crystal	symmetry	method	lowest optical phonon at the zone centre (negative if imaginary) [cm⁻¹]
In5PAs4	R3m	DFT (PBE)	31.19